Calculated properties

Q: What does r2SCAN give for NiTiSi₂(1 0 0) (Pmn2₁) (film 3.8 angstroms in thickness)?
A: The work function is 4.56 eV.

Task: estimate the PBEsol result for Ti₂HfN₃(1 1 0) (I4/mmm) (film 4.3 angstroms in thickness).
Answer: work function 2.48 eV